Calculated properties

r2SCAN meta-GGA predicts that BaSrAu₄Ag₂Zn₄ in C2/m (at 6 GPa) has a distance from Au to its farthest first-shell neighbor of 3.264 Å and a ΔV/V of -7.495 %.